Simulation summary

GGA-PBEsol predicts that randomly placed Si atoms on Zr sites in zirconium silicide Zr2Si [#140] (6.2 defects per 100 lattice sites, i.e. 9% of the Zr sublattice) has a smallest nearest-neighbour separation between silicon atoms of 2.50 Å, a smallest separation between any silicon atom and its nearest zirconium neighbour of 2.69 Å and a smallest nearest-neighbour separation between zirconium atoms of 2.84 Å.
r2SCAN on r2SCAN+rVV10 geometries predicts that intact adsorbed ZrCl4 on AlN(0001), with three F for every four top Al atoms (coverage 1.00 per nm²) (remark: the slab has an unscreened polarization field; a bond of the surface opens) has an E_vac(with adsorbate) − E_vac(without adsorbate) of 0.56 eV.
HSE gives a Ge vacancy near the interface of HfO2 on Ge(001) (1.8 Å into the Ge from interface 1, the upper (001) face of Ge against HfO2, at a site bonded to 4 Ge) (remark: one site in one model; a metastable level; includes a wider rearrangement of the stack; not converged with the cell's size; this method missed its lab check) a vertical charge transition level above the Ge VBM (charge 0 → -1) of 0.21 eV, a Franck-Condon relaxation energy in charge state -1 after the vertical transition from 0 of 0.16 eV, a vertical charge transition level above the Ge VBM (charge -1 → 0) of -0.03 eV, a Franck-Condon relaxation energy in charge state 0 after the vertical transition from -1 of 0.09 eV and a mass-weighted displacement ΔQ between charge states 0 and -1 of 2.8 amu^½ Å.
r²SCAN predicts that an O atom (bonded to 2 In and 1 Zn; 3.21 Å from the defect) at an O vacancy holding one H (charge +1; as H on metal; the missing O was bonded to 4 In; nearest metals In at 2.0 Å, In at 2.3 Å, In at 2.5 Å, In at 2.9 Å and Zn at 3.4 Å) in amorphous ternary oxide containing indium and zinc in a mole ratio of 5 to 1 (remark: such values missed their lab check; a learned potential made the glass) has a nuclear quadrupole coupling constant C_Q of ¹⁷O of 2.47 MHz and a quadrupolar asymmetry parameter ηQ of 0.86.
HSE gives P on In's site next to a vacancy of In in zinc-blende InP [F-43m] (charge 0, spin 1/2, about Cs symmetry, nucleus: P with 3 In at 2.55 to 2.56 Å, with the most spin) (remark: a lower, rearranged state exists; the isotropic part lacks core polarization) a smallest-magnitude principal value of the ³¹P hyperfine tensor of 46.6 MHz, an intermediate-magnitude principal value of the ³¹P hyperfine tensor of 47.1 MHz and a largest-magnitude principal value of the ³¹P hyperfine tensor of 763 MHz.
HISS gives Y on Zr's site in HfZrO4 [Pc] (net spin 1 μB at charge 0 and 0 μB at charge -1) (remark: the same atoms are lower as another defect; the carrier changes its orbital on the way; the host also self-traps holes; such barriers missed their lab check, and real ones can be far lower) a hole capture barrier from Marcus theory (initial charge state -1) of 0.01 eV.
RPBE//r2SCAN+rVV10 predicts that the ligand transfer F* + AlCl(CH3)2 → CH3* + AlFCl(CH3), which hands CH3 to a top Zn atom (originally bonded to 4 F and 1 O) on surface-fluorinated wurtzite ZnO(10-10), θ(F) = 11.9 nm⁻² (periodic surface cell, 1.34 nm² in area) (remark: not checked against measurements; the surface is metastable, as it has a lower form) has a most strongly bound state energy found, relative to the isolated reactants of -1.47 eV and a ΔEr from the lowest-energy bound state found to the separated products of 1.27 eV.
r2SCAN ΔSCF on r2SCAN+rVV10 geometries predicts that an O atom (bonded to C, and to 2 Ta of the surface) of intact adsorbed hexafluoroacetylacetone (enol) on adsorbate-free Ta(110) (coverage = 0.81/nm2) (remark: not checked against measurements) has a core-level O 1s binding-energy shift (relative to O bonded to C in gaseous Hhfac, after adding the adsorbate-free surface's work function) of -2.11 eV, an initial-state part of the O 1s shift (relative to O bonded to C in gaseous Hhfac, after adding the adsorbate-free surface's work function) of 0.85 eV and a final-state (screening) part of the O 1s shift (relative to O bonded to C in gaseous Hhfac, after adding the adsorbate-free surface's work function) of -2.96 eV.
r²SCAN gives a Zn atom (bonded to 4 O; 3.24 Å from the defect) at an O vacancy (charge 0; the missing O was bonded to 1 Ga and 2 Zn; nearest metals Ga at 1.5 Å, Zn at 1.7 Å, Zn at 2.2 Å, Zn at 3.1 Å and Zn at 3.2 Å) in amorphous In-Ga-Zn oxide (In:Ga:Zn = 1:1:4) (remark: not checked against measurements; a learned potential made the glass; with the core hole its sign may differ) an initial-state Zn 1s core-level shift (CLS) from the mean Zn binding energy in the defect-free film of 0.24 eV and a defect-induced initial-state shift in the Zn 1s binding energy of the same atom of 0.02 eV.
a collision-limit estimate on CCSD(T)//PBE0-D3(BJ) predicts that the gas-phase reaction In(triaz) → In + triaz (triaz: 1,3-diisopropyltriazenido) (remark: not checked against measurements; spin-orbit coupling is treated only roughly; the program warned about an electronic state) has a log10 k∞ (s⁻¹), upper bound, 200 °C of -17.0, a log10 k∞ (s⁻¹), upper bound, 300 °C of -11.1 and a log10 k∞ (s⁻¹), upper bound, 400 °C of -7.0.
r2SCAN ΔSCF on r2SCAN+rVV10 geometries gives a surface N atom (bonded to H and 2 Si, and to Zr of the adsorbate; 0.8 Å below the adsorbate-free surface's top heavy atom) beside intact adsorbed ZrCl4 on amorphous Si3N4 (F: 4.3 nm⁻², NH: 4.3 nm⁻²) (coverage = 0.86/nm2) (remark: its lab check passed, but had no case like this; one small patch, and a learned potential made the glass; the surface is metastable, as it has a lower form) a N 1s core-level binding energy (CLBE, from the surface's pre-adsorption vacuum level, aligned to one measured peak) of 403.40 eV, a XPS chemical shift of N 1s from the substrate component of 0.58 eV, an initial-state contribution to the substrate-referenced nitrogen 1s binding-energy shift of 0.49 eV and a final-state component of the N 1s CLS (referenced to the substrate line) of 0.09 eV.
binary-encounter-Bethe (BEB) theory on G0W0 levels//ωB97X-D3(BJ) predicts that gaseous Ga(NH2)2 (name: diamidogallium) (remark: not checked against measurements) has a total electron impact ionisation cross-section at 8 eV of 0.00748 Å², a total electron impact ionisation cross-section at 10 eV of 0.285 Å², a total electron impact ionisation cross-section at 12 eV of 0.963 Å², a total electron impact ionisation cross-section at 15 eV of 2.02 Å², a total electron impact ionisation cross-section at 20 eV of 3.89 Å² and a total electron impact ionisation cross-section at 30 eV of 6.41 Å².